{"compound": "Sb2AsPF", "space_group": "C2/m", "method": "PBE", "average nearest-neighbor distance around P (CN = 3) [Å]": 2.626}
{"compound": "Au2As2P", "space_group": "C2/m", "method": "r2SCAN", "average nearest-neighbor distance around P (CN = 3) [Å]": 2.314, "average nearest-neighbor distance around As (CN = 3) [Å]": 2.404}